r²SCAN+rVV10 run on Cr(CO)6 adsorbed on α-quartz SiO2(0001) with 9.7 geminal silanols per nm², coverage 0.70 per nm², intact (remark: this method missed its lab check) finished: binding energy to the surface (negative if bound) = -0.58 eV
r²SCAN+rVV10 run on SiH3(OH) adsorbed on hydroxylated α-Al2O3(0001) with 15.3 × 10¹⁴ bridging OH per cm², adsorbed as the whole molecule, 0.73 per square nanometre (remark: not checked against measurements) finished: binding energy to the surface (negative if bound) = -0.84 eV
RPBE-D3//r²SCAN+rVV10 run on HfCl4 bound to hydroxylated monoclinic HfO2(001), areal density of bridging OH 7.6/nm², adsorbed as the whole molecule, 0.95 per square nanometre (remark: not checked against measurements; partly dissociated, with a bond stretched by over 18%) finished: binding energy to the surface (negative if bound) = -1.93 eV
RPBE-D3//r²SCAN+rVV10 run on MeOH adsorbed on Si(100)-(2×1), with one F on each dimer atom, adsorbed as the whole molecule, 0.85 per square nanometre (remark: not checked against measurements) finished: binding energy to the surface (negative if bound) = -0.40 eV